Y2O2Te (yttrium oxytelluride) (space group I4/mmm, tetragonal) / DD-RSH-CAM with spin-orbit coupling / computed band gap 1.9 eV